Crystal, System, Functional, Remark, Result
"Mo(111) surface reaction step Al(CH₃)₃(s) + MoO₂Cl₂(s) → Al(CH₃)₃Cl(s) + MoO₂Cl(s), with (s) denoting an adsorbed surface species", -, harmonic transition-state theory on optB88-vdW//rev-vdW-DF2, "the same calculation in rev-vdW-DF2 missed its lab check on barriers; only an estimate, as no saddle converged", "log₁₀(k_1/s⁻¹), forward step, per site with θ = 1 for each adsorbed reactant, T = 200 °C -8.4; log₁₀(k_1/s⁻¹), forward step, per site with θ = 1 for each adsorbed reactant, T = 300 °C -4.7; log₁₀(k_1/s⁻¹), forward step, per site with θ = 1 for each adsorbed reactant, T = 400 °C -2.1; log10(k_rev/s⁻¹) at 300 °C, per site at unit coverages 1.2"
the reaction CCHCHCHC* → CHCHCHC* + C* on Ru(0001) precovered with 9.8 O per nm², 1.02 nm² cell, harmonic transition-state theory on r2SCAN+rVV10//rev-vdW-DF2, "the same calculation in rev-vdW-DF2 missed its lab check on clean surfaces' barriers; the barrier may be too low, as DFT didn't follow the whole path", "base-10 logarithm of the forward reaction rate constant in s⁻¹ at 200 °C -14.5; base-10 logarithm of the forward reaction rate constant in s⁻¹ at 300 °C -9.8; base-10 logarithm of the forward reaction rate constant in s⁻¹ at 400 °C -6.5; log10(k_rev/s⁻¹) at 300 °C, per site at unit coverages 2.8"